{"formula": "Hf1 Mg1 Rh1 Ru1", "sg": "F-43m, cubic", "xc": "LDA", "energy of formation [eV/atom]": -0.62}
{"formula": "Al3 As2 In3 P4", "sg": "P3m1, trigonal", "xc": "r2SCAN-L", "energy of formation [eV/atom]": -0.48}
{"formula": "CaCu4Bi2", "sg": "R-3m", "xc": "r2SCAN+SOC", "energy of formation [eV/atom]": -0.07}
{"formula": "BiTaO4 (bismuth orthotantalate)", "sg": "P2/c, monoclinic", "xc": "optPBE-vdW", "energy of formation [eV/atom]": -2.44}
{"formula": "Cd4 Cs1 P3", "sg": "P4/mmm, tetragonal", "xc": "PBEsol", "energy of formation [eV/atom]": -0.18}
{"formula": "Ag3 Zr2", "sg": "P4/nmm, tetragonal", "xc": "MS-PBEl", "remark": "doubtful: it includes the strain energy of another functional's geometry", "energy of formation [eV/atom]": -0.15}
{"formula": "InGa2Al2P3Sb2", "sg": "Cm", "xc": "HSE06", "energy of formation [eV/atom]": -0.39}
{"formula": "Ge1 Si3 Y2", "sg": "C2221, orthorhombic", "xc": "BEEF-vdW", "energy of formation [eV/atom]": -0.49}
{"formula": "Y3AuCu2", "sg": "P4/mmm", "xc": "r2SCAN+D3(BJ)+SOC", "energy of formation [eV/atom]": -0.47}
{"formula": "In4GaP3Sb2", "sg": "Imm2", "xc": "AM05", "remark": "doubtful: it includes the strain energy of another functional's geometry", "energy of formation [eV/atom]": -0.14}
{"formula": "Ga3B2P5", "sg": "Imm2", "xc": "PBEsol", "energy of formation [eV/atom]": -0.27}
{"formula": "C2 Si1 Ti1", "sg": "R3m, rhombohedral", "xc": "r²SCAN", "energy of formation [eV/atom]": -0.23}
{"formula": "cubic lanthanum aluminium oxide", "xc": "LDA", "energy of formation [eV/atom]": -3.66, "observed": "La2Al2O6 (R-3c): formation enthalpy = -3588 kJ/mol (298 K)"}
{"formula": "Pb7 Se8 Sn1", "sg": "Fm-3m, cubic", "xc": "LDA", "remark": "doubtful: it includes the strain energy of another functional's geometry", "energy of formation [eV/atom]": -0.50}
{"formula": "Au1 K5 O2 Se1", "sg": "P4/mmm, tetragonal", "xc": "r²SCAN", "energy of formation [eV/atom]": -1.22}
{"formula": "Br1 H1 I1 La1", "sg": "R3m, rhombohedral", "xc": "PET-MAD-S 1.6+D3(BJ) (machine-learned potential)", "energy of formation [eV/atom]": -1.84}